DFT results

| crystal | symmetry | case | method | remark | result |
|---|---|---|---|---|---|
| Sr5B3O9F | Cm, no. 8 | - | r²SCAN | - | ρ_calc 3.948 g/cm³; mean nearest-neighbour distance 1.746 angstrom; unit cell dimension a 8.510 angstrom; lattice constant b 16.72 angstrom; unit-cell parameter c 3.824 angstrom; ∠(a, c) of the conventional cell 101.6 ° |
| Ba4Zn2Al | R-3m | - | r²SCAN | - | V/N 39.4 Å^3/atom |
| Ga2InTeSe2 | - | ultrathin sheet, uniaxial strain of +2% in the sheet plane, transverse to the shortest primitive vector | HSE06@PBE | - | calculated Eg 1.76 eV |
| ordered BiTeI0.5Cl0.5 | P3m1, no. 156 | - | PET-MAD-S 1.6+D3(BJ) (machine-learned potential) | - | bulk modulus B0 22 GPa |
| ordered GeS1.5Se0.5 | - | ultrathin sheet, lattice parameters set to Sn2S3Se values | r²SCAN | - | calculated Eg 0.78 eV |
| ordered CdPbSe1.5Te0.5 | P3m1, no. 156 | - | WC | - | median of the optical transition energies 3.734 eV |
| Co2Ta | I4/mmm, no. 139 | - | HSE06 | - | density of states N(E) averaged over approximately EF ± 0.2 eV 0.317 states/eV per atom; spin polarisation near the Fermi level -5.87 %; largest local magnetic moment (spin contribution) 1.871 μB |
| Au5Sc3 | P4/mmm, no. 123 | - | GGA-PBEsol | - | V/N 18.1 Å^3/atom |
| ordered Al0.5Ga0.5Te | Cm, no. 8 | under biaxial strain of +1.5% in the (001) plane | LDA | doubtful | electron effective mass 0.27 m_0 |
| W2La2C3 | C2/m, no. 12 | - | optPBE-vdW | - | density of states N(E) averaged over approximately EF ± 0.2 eV 0.397 states/eV per atom |
| Ni2Mn | C2/m, no. 12 | - | MEAM (force field) | - | V/N 11.4 Å^3/atom |
| Al6Pt2CoRu | P3m1, no. 156 | - | r²SCAN | - | bulk modulus B0 162 GPa |